Simulation summary

The band of the Al-C stretch of CH3 bonded to Al (mixed with the antisymmetric Al-O stretch of O bonded to two Al and C; one mode per cell) at the reacting site after the step O-SiMe3* + [AlMe2(OiPr)]2 → O-Al2Me3(OiPr)2* + SiMe4 (earlier: SiMe3(NMe2) binds at O-H and loses NMe2 as HNMe2) on alpha-cristobalite SiO$_2$ (101) surface carrying 4.9 × 10¹⁴ single silanols/cm² (computational cell 1.6 nm² in area) was studied in GGA-PBEsol (remark: not checked against measurements; the product may have lower forms; less sure, as it couples to atoms that were held; rough, from few k-points), where its integrated IR absorption intensity per cell, summed over both in-plane polarisations equals 160 km/mol.